YFeO3 (R-3c) by r2SCAN+SOC => calculated bandgap 0.0 eV; vs experiment: YFeO3 (Pnma): band gap = 2.58 eV (indirect, n-type)
orthorhombic Mn₂Fe₄Al₃Sn₃ (Imm2) by r²SCAN => calculated density 6.300 g cm⁻³, avg. NN distance rNN 2.567 angstrom, unit-cell edge length a 5.105 angstrom, cell length b 8.879 angstrom, unit-cell edge length c 8.959 angstrom, average distance between Sn and its 6 nearest neighbours 2.680 angstrom
Sn2SiGe2 (Imm2) by GFN1-xTB (tight binding) => ΔE_mix vs. Imm2 Sn₂Si₃ and Imm2 Sn₂Ge₃ -72.78 meV/atom
trigonal CaAu₂Te₂ (P-3m1) by rev-vdW-DF2 => ΔEf -0.6 eV atom⁻¹
tetragonal MgLa₃Y₂ (P4/mmm) by r²SCAN (remark: doubtful: it relaxed to a cell whose proportions differ from the given one's by over 8%) => lowest Γ-point phonon frequency excluding acoustic modes (imaginary reported as negative) 47.70 cm^-1
Cs3RbTe2 (P-4m2) by r²SCAN => calculated direct gap Eg,dir 2.196 eV
tetragonal TaIrPtNi (I-4m2) by GGA-PBEsol => mean density of states in a window of roughly ±0.2 eV centred on EF 0.733 states/eV per atom, mean Fermi speed 3.384 10⁵ m/s, shear modulus (VRH average) 132.4 GPa, Hill Young's modulus EH 345.5 GPa, second-order elastic constant C11 402.4 GPa, second-order elastic constant C12 242.2 GPa
trigonal GeScSbSe (P3m1) by BEEF-vdW => ΔEf -0.6 eV atom⁻¹
monoclinic CdPbSn₂S₃Se (Pm) by GGA-PBEsol => incompressibility 40 GPa
cubic TaNiGa (F-43m) by r²SCAN (remark: without LO-TO splitting) => maximum zone-center phonon frequency (no LO-TO splitting) 274 cm^-1
tetragonal Rb₂GaF₅ (P4/mmm) by PET-MAD-S 1.6 (machine-learned potential) (remark: without LO-TO splitting) => maximum zone-center phonon frequency (no LO-TO splitting) 516 cm^-1
SiH3Cl (Cmc21), at 4 GPa by vdW-DF-cx => calculated bandgap 4.5 eV
TiPtS2Se2 (P-3m1), at 4.5 GPa by r2SCAN+D3(BJ) => calculated bandgap 0.0 eV
KAg2PSe4 (I-42m), on the lattice of KAg2PS4 by PET-OMat-S+D3(BJ) (machine-learned potential) (remark: without LO-TO splitting) => maximum zone-center phonon frequency (no LO-TO splitting) 452 cm^-1
tetragonal Zr₂PdAs₃ (P-4m2) by r²SCAN => calculated density 7.527 g cm⁻³, avg. NN distance rNN 2.716 angstrom, unit-cell edge length a 3.724 angstrom, unit-cell edge length c 8.170 angstrom, As-site bond distance averaged over the first neighbor shell 2.777 angstrom
tetragonal Mo₂Co₅NiAl₄ (I4/mmm) by SevenNet-l3i5 (machine-learned potential) => atomic volume 12 Å3/atom